Computed values

VCu2 [Cmcm], on the lattice of VAu2
functional: rev-vdW-DF2
electronic DOS in a window of about ±0.4 eV centered on the Fermi energy: 1.002 states/eV per atom
maximum atom-resolved spin moment: 2.081 Bohr magnetons

HfIrSb [F-43m], on the lattice of TiIrSb
functional: DD-RSH-CAM
theoretical band gap: 2.11 eV

Al$_{5}$InN$_{6}$ [P31m], fixed GaAl$_{5}$N$_{6}$ cell
functional: HSE06+BSE
real part of the complex refractive index at 589 nm with excitonic effects: 2.259

AsNbRu [F-43m]
functional: DFT (LDA)
bulk elastic modulus: 212 GPa

PtNi3Se6 [R3]
functional: TM
electronic DOS in a window of about ±0.2 eV centered on the Fermi energy: 0.537 states/eV per atom

Ga4N3As [P3m1], +1.5% biaxial strain in the (10-10) plane
functional: DFT-PBEsol
volume: 14.0 A^3/atom

CuGe$_{2}$Zr [P4/nmm]
functional: DFT-r2SCAN
enthalpy of formation: -0.51 eV/atom

NiTa [P4/nmm]
functional: DFT-PBEsol
remark: without LO-TO splitting
highest phonon wavenumber at q = 0 (without LO–TO splitting): 226 cm-1